Within HSE06 hybrid DFT, the (101) face of As1 Ba1 Sc1 [#129] (4.0 Å thin film) (remark: doubtful: it includes the strain energy of another functional's geometry) is found to have a surface energy of 0.7 J/m^2.

Within WC, the (11-20) face of In2 P2 Sr1 [#166] (4.1 Å thin film) is found to have an ionization potential (IP) of 3.6 eV.

Within r2SCAN meta-GGA, Fe3 Ge2 Zr1 [#194] is found to have an a-axis lattice constant of 4.003 Å and a lattice parameter c of 12.61 Å.

The (11-20) face of Au4 Mg1 Y1 Zn2 [#166] (9.0 Å thin film) was studied in r2SCAN meta-GGA, where its surface energy equals 1.1 J/m^2.